Computed values

Formula, Symmetry, System, Method, Ionization potential [eV], lab value
anatase TiO2, I41/amd, "(110) surface, 6.7 Å film", DFT-HSE06, 7.51, "TiO2 (anatase, I41/amd): ionisation energy = 7.3 eV (valence band maximum relative to vacuum)"
sodium lithium cobalt hydride Na2LiCoH6, P-3m1, "(11-20) slab, 5.0-Å-thick slab", DFT-r2SCAN, 4.40, -
indium aluminum oxide InAlO3, R3c, "(11-20) slab, 5.1-Å-thick slab", PBEsol+D3(BJ), 6.42, -
calcium magnesium antimonide CaMgSb, I4/mmm, "(100) slab, 8.8-Å-thick slab", DFT-HSE06, 3.70, -
Al2Cs2P2S (010), C2/m, 4.0-Å-thick slab, WC, 3.37, -
TmNaS2O8 (010), P21/m, 6.9-Å-thick slab, HISS, 9.46, -
MgLiBN2 (100), I-4m2, 11.3-Å-thick slab, DFT-HSE06, 5.52, -
ordered MgS0.5Se0.5 (110), I-42d, 12.3-Å-thick slab, DFT-r2SCAN, 6.49, -